DFT results

Within r²SCAN+rVV10, a-As-S-Ge (32 at.% S and 31 at.% Ge, balance As) (remark: a learned potential made the glass; this method failed its lab check; its conductivities tend to be low) is found to have a Allen-Feldman thermal conductivity (100 K) of 0.180 W/(m K), a Allen-Feldman thermal conductivity (150 K) of 0.196 W/(m K), a Allen-Feldman thermal conductivity (200 K) of 0.204 W/(m K), a Allen-Feldman thermal conductivity (250 K) of 0.208 W/(m K), a Allen-Feldman thermal conductivity (400 K) of 0.212 W/(m K) and a Allen-Feldman thermal conductivity (500 K) of 0.213 W/(m K). Within r²SCAN+rVV10, amorphous Ge30S50Se20 (remark: a learned potential made the glass; this method failed its lab check; its conductivities tend to be low) is found to have a Allen-Feldman thermal conductivity at 300 K of 0.178 W/(m K) and a thermal diffusivity at 300 K of 0.137 mm²/s.